Computed values

[vdW-DF-C09] TiNb2N3 in Cmcm, (010) surface, 15.3 Å film (remark: doubtful: it includes the strain energy of another functional's geometry): surface energy γ = 2.79 J/m2